Simulation summary

Crystal; Space group; Method; Lattice constant a [Å]; Lattice constant b [Å]; Lattice constant c [Å]; Density [g/cm³]; Mean distance to the nearest neighbour [Å]
In2GaAl2Sb5; Imm2; DFT (PBE); 4.514; 22.61; 6.375; 4.910; 2.725